DFT results

LiAgAlInS4 in I-4
functional: HSE06
me*: 0.29 m_0

MgPb₃Se₄ in #215
functional: r2SCAN
me*: 0.54 m_0

PbCd₂ZnSe₄ in #8
functional: r2SCAN
me*: 0.20 m_0

ZnPbSeTe in #156
functional: SCAN
me*: 0.45 m_0

Cd₇STe₆ in #119, using the Hg₇STe₆ cell parameters
functional: r2SCAN
me*: 0.09 m_0

BaSrSTe in R3m
functional: r2SCAN
me*: 0.41 m_0

orthorhombic tantalum(V) nitride, uniaxial strain ε = -3% along [001]
functional: r2SCAN
me*: 0.48 m_0

Al₄PAsSb₂ in #8, uniaxial strain ε = -3% along [001]
functional: r2SCAN
me*: 0.36 m_0

Pb₂Cd₂SSe₃ in #8, at 3 gigapascals
functional: PBEsol
remark: doubtful: the gap is so narrow that the bands may be inverted
me*: 0.20 m_0

BiSbSe₄ in #2
functional: HSE06+D3
me*: 0.21 m_0

tin monophosphide in #36
functional: r²SCAN+D3(BJ)
me*: 0.35 m_0

Cd₂Zn₅Se₇ in #160
functional: r2SCAN
me*: 0.11 m_0

rock-salt SrO in Fm-3m, +3% biaxial strain in the (110) plane, other dimensions held
functional: optB86b-vdW
remark: doubtful
me*: 0.53 m_0
measured: unstrained SrO (Fm-3m): electron mass = 0.77 m_e (polaron, Hall mobility)

ordered Sr₀.₇₅Ca₀.₂₅O₃ in #5
functional: HSE06
me*: 1.26 m_0

Cu₅FCl₄ in #139
functional: r2SCAN
remark: doubtful: the gap is so narrow that the bands may be inverted
me*: 0.37 m_0

pyrite-type GeN₂, uniaxial strain ε = -2% along [111]
functional: PBEsol
remark: doubtful
me*: 0.52 m_0

CsNaMg₂P₂ in #99
functional: PBEsol+SOC
me*: 0.19 m_0

C₁₈H₁₀Cl₂O₂S₂ in #2
functional: r²SCAN+rVV10
remark: doubtful
me*: 5.36 m_0

Cu4CoSn2S7 in C2
functional: r2SCAN
remark: not the ground state; doubtful: the gap is so narrow that the bands may be inverted
me*: 0.07 m_0

tin monoxide in #31
functional: r²SCAN+rVV10
me*: 0.34 m_0

BeHg₃S₄ in #215, at 1 gigapascals
functional: rMGGAC
me*: 0.17 m_0

SrPbW₂O₈ in #82, using the BaSrW₂O₈ cell parameters
functional: PBEsol
me*: 1.32 m_0

CuBC4N4 in P-43m
functional: LDA
me*: 2.93 m_0

Ga₆AlInAs₇Sb in #8, uniaxial strain ε = -1.5% along [001]
functional: r2SCAN
me*: 0.06 m_0

InAl3P4 in Amm2, on the lattice of GaAl3P4
functional: GLLB-SC
me*: 0.34 m_0

Na₂FeSnS₄ in #42, using the Ag₂FeSnS₄ cell parameters
functional: PBEsol
remark: doubtful: the gap is so narrow that the bands may be inverted
me*: 2.86 m_0

C6H4ClNO2 in P-1, at 4.5 GPa
functional: LDA
me*: 1.10 m_0

Y₂HfO₅ in #63
functional: r2SCAN
me*: 0.53 m_0

RbLi₂AsCl₆ in #148
functional: r2SCAN
me*: 1.28 m_0

HfTiSnS₆ in #148, R-3 site ordering, fraction of unlike pairs = 100%
functional: r²SCAN+D3(BJ)
me*: 0.84 m_0

AgAlSe₂O₈ in #12, at 2 gigapascals
functional: PBEsol
me*: 0.45 m_0

molybdenum trisulfide in #62, (001) biaxial strain, ε = -1.2%
functional: non-SCC DFTB+LJ (tight binding)
remark: doubtful
me*: 1.93 m_0